Calculated properties

RPA on RPBE's orbitals, for r2SCAN's lowest face predicts that ScVRu2 (space group Fm-3m, #225) has a surface energy γ (RPA) of 2.64 J m-2.
RPA on RPBE's orbitals, for r2SCAN's lowest face gives Y2Os3Ir (space group R-3m, #166) a surface energy γ (RPA) of 2.39 J m-2.
RPA on RPBE's orbitals, for r2SCAN+rVV10's lowest face predicts that NbS (niobium monosulfide) (space group P4/nmm, #129) has a surface energy γ (RPA) of 0.49 J m-2.
RPA on RPBE's orbitals, for r2SCAN's lowest face gives TaZn2Ga (space group P4/mmm, #123) a surface energy γ (RPA) of 1.81 J m-2.